DFT results

According to PBE+D3(BJ), NbWS3Se (space group C2/m) has a mean interlayer d-spacing of 6.079 Å.
At the DFT (LDA) level, a sheet of 2H-WSSe (space group P63mc) (1L nanosheet) shows an orientationally averaged effective hole mass (harmonic average) of 0.469 m0.
According to HSE06@PBE, Na2Li2TeSe (space group R3m) has a calculated smallest valence-to-conduction band gap at the same k-point of 2.906 eV.
At the hybrid DFT (HSE06) level, niobium arsenide(100) (space group I41md) (slab thickness = 8.6 Å) shows a workfunction of 4.8 eV.
At the HSE06@PBE level, the Y(La)× defect in LaYAl2O6 (space group R32) (supercell of 40 atoms) shows a calculated largest energy gap near the Fermi level of 6.858 eV and a calculated energy gap between occupied and unoccupied states of 6.858 eV.
According to hybrid DFT (HSE06), the (110) surface of zircon-type LuVO4 (space group I41/amd) (9.9 Å film) has an IP of 8.8 eV.
At the PBE+D3(BJ) level, Al4Se3S (space group P3m1) shows a lattice parameter along the a axis of 3.685 Å and a unit cell dimension c of 16.18 Å.
At the DFT-PBEsol level, NbCo2Al(110) (space group P4/mmm) (slab thickness = 5.9 Å) shows a density of states within about 0.2 eV of the Fermi energy of 0.857 states/eV per atom.